{"compound": "Zr₃Cu₄Ga₂", "space_group": "#12", "method": "r²SCAN", "nearest-neighbour bond length d(Cu–Ga) [Å]": 2.43, "nearest-neighbour bond length d(Zr–Cu) [Å]": 2.72}
{"compound": "La3GeI3", "space_group": "I4132", "method": "r2SCAN+rVV10", "nearest-neighbour bond length d(La–Ge) [Å]": 2.99, "nearest-neighbour bond length d(La–I) [Å]": 3.31}
{"compound": "Cs2AgZn2F7", "space_group": "I4/mmm", "method": "r²SCAN", "nearest-neighbour bond length d(Zn–F) [Å]": 1.95, "nearest-neighbour bond length d(Ag–F) [Å]": 2.80, "nearest-neighbour bond length d(Cs–F) [Å]": 2.94}
{"compound": "KCoZrS3", "space_group": "Cmcm", "method": "r²SCAN", "nearest-neighbour bond length d(Co–S) [Å]": 2.25, "nearest-neighbour bond length d(Zr–S) [Å]": 2.59, "nearest-neighbour bond length d(K–S) [Å]": 3.14}
{"compound": "Tl2CaBr8", "space_group": "C2/m", "method": "r2SCAN+rVV10", "nearest-neighbour bond length d(Tl–Br) [Å]": 2.53, "nearest-neighbour bond length d(Ca–Br) [Å]": 2.90}
{"compound": "CaAgGa", "space_group": "Imm2", "method": "r²SCAN", "distance between nearest gallium atoms [Å]": 2.65, "nearest-neighbour bond length d(Ag–Ga) [Å]": 2.67, "nearest-neighbour bond length d(Ca–Ag) [Å]": 3.12, "nearest-neighbour bond length d(Ca–Ga) [Å]": 3.14}
{"compound": "C₇H₆BrNO", "space_group": "#14", "method": "r2SCAN+rVV10", "nearest-neighbour bond length d(H–O) [Å]": 0.99, "nearest-neighbour bond length d(C–H) [Å]": 1.08, "nearest-neighbour bond length d(C–N) [Å]": 1.28, "distance between nearest carbon atoms [Å]": 1.38, "nearest-neighbour bond length d(C–Br) [Å]": 1.91}
{"compound": "Tm₄Si₂O₇S₃", "space_group": "#141", "method": "r²SCAN", "nearest-neighbour bond length d(Si–O) [Å]": 1.62, "nearest-neighbour bond length d(Tm–O) [Å]": 2.23, "nearest-neighbour bond length d(Tm–S) [Å]": 2.73}
{"compound": "InPoI", "space_group": "#14", "method": "r2SCAN+rVV10", "nearest-neighbour bond length d(In–I) [Å]": 2.77, "nearest-neighbour bond length d(In–Po) [Å]": 2.89}
{"compound": "HfTiPd₄", "space_group": "#12", "method": "r²SCAN", "nearest-neighbour bond length d(Ti–Pd) [Å]": 2.68, "nearest-neighbour bond length d(Hf–Pd) [Å]": 2.77}
{"compound": "MoMn₂Ni₉", "space_group": "#123", "method": "r²SCAN", "nearest-neighbour bond length d(Mn–Ni) [Å]": 2.49, "nearest-neighbour bond length d(Mo–Ni) [Å]": 2.52, "distance between nearest nickel atoms [Å]": 2.52}
{"compound": "K₂In₃Br₈", "space_group": "#12", "method": "r2SCAN+rVV10", "nearest-neighbour bond length d(In–Br) [Å]": 2.64, "nearest-neighbour bond length d(K–Br) [Å]": 3.17}
{"compound": "eta-carbide-type Zr₄Pd₂O", "method": "r²SCAN", "nearest-neighbour bond length d(Zr–O) [Å]": 2.32, "nearest-neighbour bond length d(Zr–Pd) [Å]": 2.76}
{"compound": "Mn3Ga", "space_group": "Fm-3m", "method": "r²SCAN", "nearest-neighbour bond length d(Mn–Ga) [Å]": 2.67, "distance between nearest manganese atoms [Å]": 2.67}
{"compound": "YPd6Ge", "space_group": "P4/mmm", "method": "r²SCAN", "nearest-neighbour bond length d(Pd–Ge) [Å]": 2.71, "distance between nearest palladium atoms [Å]": 2.71, "nearest-neighbour bond length d(Y–Pd) [Å]": 2.86}
{"compound": "C₂₂H₃₂N₂O₅", "space_group": "#1", "method": "r2SCAN+rVV10", "nearest-neighbour bond length d(H–N) [Å]": 1.01, "nearest-neighbour bond length d(C–H) [Å]": 1.08, "nearest-neighbour bond length d(C–O) [Å]": 1.21, "distance between nearest carbon atoms [Å]": 1.39}